The (010) surface of Sc2HfPd3Ge3 (Amm2) (5.8 Å film) was studied in vdW-DF3-opt2, where its electronic density of states near the Fermi level (within about 0.2 eV) equals 0.665 states/eV per atom.